Simulation summary

## β-gallia, Fe_Ga–Mg_Ga center, charge -1, spin 5/2, on the Ga site with 6 O at a mean 2.00 Å and the Ga site with 6 O at a mean 2.00 Å, about C1 symmetry, nucleus: O with 2 Ga at 1.83 to 1.84 Å and 1 Fe at 1.98 Å, 1.98 Å from the atom with the most spin
HSE06 hybrid DFT results
isotropic ¹⁷O HFCC: -15.7 MHz
¹⁷O dipolar hyperfine coupling T (A∥ = a_iso + 2T): -1.97 MHz
electric quadrupole interaction constant eQV_zz/h of O-17: 5.91 MHz
η_EFG: 0.19
∫(ρ↑ − ρ↓) dV over the atom's Voronoi cell: 0.100 electrons
s-orbital spin population in the atom's PAW sphere: 0.009 electrons

## tetragonal strontium titanium oxide (I4/mcm), Au_Ti defect, charge 0, spin 1/2, about C1 symmetry, nucleus: O with 1 Au at 1.98 Å, 1 Ti at 2.00 Å and 3 Sr at 2.59 to 2.84 Å, 1.98 Å from the atom with the most spin, mean of 2 alike
r2SCAN on HSE06 geometries results
remark: this charge is never the stable one; some of the distortion may be the host's own; in a test radical the isotropic part was over 25% off the all-electron value
isotropic ¹⁷O HFCC: -13.7 MHz
¹⁷O dipolar hyperfine coupling T (A∥ = a_iso + 2T): -4.68 MHz

## HfZrO4 (Pc), N on O's site next to Sr on Hf's site, polar orthorhombic phase, Hf and Zr in alternate (001) planes, charge 0, spin 1/2, on the O site with 2 Hf and 1 Zr at a mean 2.11 Å, about C1 symmetry, nucleus: O with 1 N at 1.38 Å, 2 Zr at 2.26 to 2.35 Å and 2 Hf at 2.37 to 2.64 Å, 1.38 Å from the atom with the most spin
r2SCAN on HSE06 geometries results
remark: in a test radical the isotropic part was over 25% off the all-electron value
isotropic ¹⁷O HFCC: -26.0 MHz
¹⁷O dipolar hyperfine coupling T (A∥ = a_iso + 2T): -26.5 MHz

## wurtzite ZnO (P63mc), Li on Zn's site next to Li on Zn's site, charge -1, spin 1/2, about C1 symmetry, nucleus: O with 2 Zn at 1.98 to 1.99 Å and 1 Li at 2.04 Å, with the most spin
DD-PBE0 on HSE06 geometries results
isotropic ¹⁷O HFCC: -44.8 MHz
¹⁷O dipolar hyperfine coupling T (A∥ = a_iso + 2T): -126 MHz
electric quadrupole interaction constant eQV_zz/h of O-17: -14.5 MHz
∫(ρ↑ − ρ↓) dV over the atom's Voronoi cell: 0.857 electrons

## hafnium orthosilicate (I4₁/amd), Al_Si–B_Si center, charge -1, spin 1/2, about Cs symmetry, nucleus: O with 1 B at 1.62 Å and 2 Hf at 2.31 to 2.36 Å, with the most spin
DD-PBE0 on HSE06 geometries results
isotropic ¹⁷O HFCC: -55.1 MHz
¹⁷O dipolar hyperfine coupling T (A∥ = a_iso + 2T): -129 MHz
electric quadrupole interaction constant eQV_zz/h of O-17: -13.6 MHz
∫(ρ↑ − ρ↓) dV over the atom's Voronoi cell: 0.863 electrons

## monoclinic zirconium oxide (P2₁/c), Nb_Zr–Fᵢ center, charge -2, spin 1, about C1 symmetry, nucleus: O with 3 Zr at 2.15 to 2.26 Å and 1 Nb at 2.18 Å, 2.18 Å from the atom with the most spin
r2SCAN on HSE06 geometries results
remark: in a test radical the isotropic part was over 25% off the all-electron value
isotropic ¹⁷O HFCC: -1.91 MHz
¹⁷O dipolar hyperfine coupling T (A∥ = a_iso + 2T): 1.90 MHz

## monoclinic hafnium dioxide (P2₁/c), Sn_Hf–W_Hf center, charge +1, spin 1/2, about C1 symmetry, nucleus: O with 1 W at 1.93 Å and 2 Hf at 2.17 Å, 1.93 Å from the atom with the most spin
HSE06 hybrid DFT results
isotropic ¹⁷O HFCC: 3.53 MHz
¹⁷O dipolar hyperfine coupling T (A∥ = a_iso + 2T): -6.11 MHz
∫(ρ↑ − ρ↓) dV over the atom's Voronoi cell: 0.032 electrons
Np↑ − Np↓ in the atom's PAW sphere: 0.004 electrons

## alpha-quartz silicon dioxide (P3₂21), Zr_Si–Oᵢ center, charge +1, spin 1/2, about C1 symmetry, nucleus: O with 1 O at 1.31 Å and 1 Si at 1.71 Å, 1.31 Å from the atom with the most spin
DD-PBE0 on HSE06 geometries results
isotropic ¹⁷O HFCC: -44.7 MHz
¹⁷O dipolar hyperfine coupling T (A∥ = a_iso + 2T): -57.4 MHz
electric quadrupole interaction constant eQV_zz/h of O-17: -13.7 MHz
∫(ρ↑ − ρ↓) dV over the atom's Voronoi cell: 0.296 electrons

## magnesia, Cr_Mg defect, charge +2, spin 1, about C2h symmetry, nucleus: O with 1 Cr at 1.98 Å and 5 Mg at 2.12 to 2.27 Å, 1.98 Å from the atom with the most spin, mean of 2 alike
PBEsol on HSE06 geometries results
isotropic ¹⁷O HFCC: 0.64 MHz
¹⁷O dipolar hyperfine coupling T (A∥ = a_iso + 2T): 2.88 MHz
electric quadrupole interaction constant eQV_zz/h of O-17: -3.02 MHz
∫(ρ↑ − ρ↓) dV over the atom's Voronoi cell: 0.044 electrons

## rutile (titania), Ru_Ti defect, charge +3, spin 1/2, about Cs symmetry, nucleus: O with 3 Ti at 1.84 to 2.01 Å, 4.6 Å from the atom with the most spin, mean of 4 alike
HSE06 hybrid DFT results
isotropic ¹⁷O HFCC: -0.89 MHz
¹⁷O dipolar hyperfine coupling T (A∥ = a_iso + 2T): -0.56 MHz
electric quadrupole interaction constant eQV_zz/h of O-17: 1.77 MHz
η_EFG: 0.80
∫(ρ↑ − ρ↓) dV over the atom's Voronoi cell: 0.003 electrons
Np↑ − Np↓ in the atom's PAW sphere: 0.002 electrons

## θ-aluminium oxide (C2/m), N_O–Si_Al center, charge +1, spin 1/2, on the Al site with 4 O at a mean 1.77 Å and the O site with 3 Al at a mean 1.79 Å, about C1 symmetry, nucleus: O with 3 Al at 1.77 to 1.88 Å, 2.58 Å from the atom with the most spin
HSE06 hybrid DFT results
isotropic ¹⁷O HFCC: -22.3 MHz
¹⁷O dipolar hyperfine coupling T (A∥ = a_iso + 2T): -11.5 MHz
electric quadrupole interaction constant eQV_zz/h of O-17: 2.83 MHz
η_EFG: 0.42
∫(ρ↑ − ρ↓) dV over the atom's Voronoi cell: 0.065 electrons
s-orbital spin population in the atom's PAW sphere: 0.003 electrons

## c-indium sesquioxide, Ga_In–N_O center, charge +2, spin 1/2, on the In site with 6 O at a mean 2.19 Å, about C1 symmetry, nucleus: O with 1 N at 1.36 Å and 2 In at 2.26 to 2.34 Å, 1.36 Å from the atom with the most spin
DD-PBE0 on HSE06 geometries results
isotropic ¹⁷O HFCC: -20.9 MHz
¹⁷O dipolar hyperfine coupling T (A∥ = a_iso + 2T): -38.3 MHz
electric quadrupole interaction constant eQV_zz/h of O-17: -11.4 MHz
∫(ρ↑ − ρ↓) dV over the atom's Voronoi cell: 0.213 electrons

## argutite (germanium oxide), Al_Ge–Ga_Ge center, charge -1, spin 1/2, about Cs symmetry, nucleus: O with 2 Ge at 1.86 to 1.87 Å and 1 Al at 1.88 Å, 2.67 Å from the atom with the most spin, mean of 2 alike
HSE06 hybrid DFT results
isotropic ¹⁷O HFCC: -2.95 MHz
¹⁷O dipolar hyperfine coupling T (A∥ = a_iso + 2T): -4.22 MHz
electric quadrupole interaction constant eQV_zz/h of O-17: 6.36 MHz
η_EFG: 0.71
∫(ρ↑ − ρ↓) dV over the atom's Voronoi cell: 0.021 electrons
s-orbital spin population in the atom's PAW sphere: 0.001 electrons

## 4H-SiC (P63mc), C on Si's site next to O on C's site, 4H polytype, charge +1, spin 1/2, on the hexagonal site of C and the quasi-cubic site of Si, about Cs symmetry, nucleus: O with 3 Si at 1.83 Å, part of the defect, 2.79 Å from the atom with the most spin
PBEsol on HSE06 geometries results
isotropic ¹⁷O HFCC: -45.6 MHz
¹⁷O dipolar hyperfine coupling T (A∥ = a_iso + 2T): -1.13 MHz
electric quadrupole interaction constant eQV_zz/h of O-17: 6.31 MHz
∫(ρ↑ − ρ↓) dV over the atom's Voronoi cell: 0.019 electrons

## tetragonal rutile stannic oxide, Ga_Sn–Zn_Sn center, charge -2, spin 1/2, about Cs symmetry, nucleus: O with 1 Ga at 2.09 Å, 1 Sn at 2.14 Å and 1 Zn at 2.29 Å, with the most spin
DD-PBE0 on HSE06 geometries results
isotropic ¹⁷O HFCC: -50.8 MHz
¹⁷O dipolar hyperfine coupling T (A∥ = a_iso + 2T): -135 MHz
electric quadrupole interaction constant eQV_zz/h of O-17: -14.3 MHz
∫(ρ↑ − ρ↓) dV over the atom's Voronoi cell: 0.936 electrons

## hexagonal La2O3 (P-3m1), Sc on La's site, charge +1, spin 1/2, about Cs symmetry, nucleus: O with 5 La at 2.74 to 2.80 Å and 6 O at 3.00 to 3.13 Å, with the most spin
HSE06 hybrid DFT results
isotropic ¹⁷O HFCC: -38.6 MHz
¹⁷O dipolar hyperfine coupling T (A∥ = a_iso + 2T): -123 MHz
electric quadrupole interaction constant eQV_zz/h of O-17: -15.8 MHz
η_EFG: 0.00
∫(ρ↑ − ρ↓) dV over the atom's Voronoi cell: 0.866 electrons
s-orbital spin population in the atom's PAW sphere: 0.011 electrons

## Si2N2O (Cmc21), Bi on Si's site, charge -2, spin 1/2, about C1 symmetry, nucleus: O with 1 Si at 1.60 Å and 1 Bi at 2.08 Å, 2.08 Å from the atom with the most spin
HSE06 hybrid DFT results
remark: this charge is never the stable one
isotropic ¹⁷O HFCC: 0.30 MHz
¹⁷O dipolar hyperfine coupling T (A∥ = a_iso + 2T): -5.85 MHz
electric quadrupole interaction constant eQV_zz/h of O-17: 4.00 MHz
η_EFG: 0.36
∫(ρ↑ − ρ↓) dV over the atom's Voronoi cell: 0.034 electrons
Np↑ − Np↓ in the atom's PAW sphere: 0.015 electrons